HSE06 run on LaAu2Li2 [I4/mmm], +0.8% biaxial strain in the (001) plane finished: computed band-gap energy = 0.00 eV